## zinc-blende GaAs [F-43m], As on Ga's site next to Ga on As's site, charge -1, spin 1/2, about C3v symmetry, nucleus: As with 4 Ga at 2.45 to 2.46 Å, 3.93 Å from the atom with the most spin, mean of 6 alike
r²SCAN on HSE06 geometries results
remark: this charge is never the stable one; the isotropic part lacks core polarization; in a test radical the isotropic part was over 25% off the all-electron value
isotropic ⁷⁵As hyperfine coupling a: 70.0 MHz
axial ⁷⁵As hyperfine coupling b (A∥ = a + 2b): 3.62 MHz

## wurtzite gallium mononitride, (As_N + F_N) complex, charge +1, spin 1/2, about C1 symmetry, nucleus: As with 4 Ga at 2.27 to 2.31 Å, part of the defect, 2.28 Å from the atom with the most spin
DD-PBE0 on HSE06 geometries results
remark: this charge is never the stable one; the isotropic part lacks core polarization
isotropic ⁷⁵As hyperfine coupling a: 29.0 MHz
axial ⁷⁵As hyperfine coupling b (A∥ = a + 2b): 10.7 MHz